{"formula": "hydroxylated α-cristobalite SiO2(101) (single silanols, 4.9 OH/nm²)", "case": "Br atom (in Br2HHfO; bonded to Hf; one of 2 alike) of the adsorbed product of the step O-HfBr3* + H2O → O-HfBr2(OH)* + HBr (earlier: HfBr4 binds at O-H and loses Br as HBr), coverage 0.61 per nm²", "xc": "r2SCAN ΔSCF on r2SCAN+rVV10 geometries", "remark": "its lab check passed, but had no case like this; the product may have lower forms", "core-level Br 3d5/2 binding energy (from the vacuum level of the adsorbate-free surface, calibrated to one measured line) [eV]": 74.49}